Formula & Space group & Case & Functional & Result \\
\hline
Al2In2BAs2P3 & #8 & - & r2SCAN meta-GGA & electron band mass 0.37 m_0 \\
Sc4Ir2Si & R-3m & (10-11) surface, 15.4 Å film & v2-sregTM & theoretical Eg 0.0 eV \\